r²SCAN run on Y2Ni3IrAs4 [P-4m2] finished: Ir-site Vzz = -11.1 ×10²¹ V/m², EFG asymmetry parameter η at the Ir site = 0.00, magnitude of e²qQ/h at the Ir site = 219 MHz, Ir NQR frequency ν_NQR (highest line) = 109 MHz
r2SCAN + SOC run on V2RhPt5 [Pbam] finished: magnetocrystalline anisotropy constant = 0.38 MJ/m³, magnetic anisotropy energy (MAE) = 0.14 meV per magnetic atom